DFT results

Calculations on N_i in wurtzite ZnO (net spin moment: 1 μB for charge +2, 2 μB for charge +1, metastable defect configuration for charge +2) with DD-r2SCAN (remark: one charge is never the lowest (negative U)) yield a ΔQ (+2/+1) of 4.07 amu^½ Å and a peak atomic displacement for the +2/+1 charge-state pair of 0.30 Å.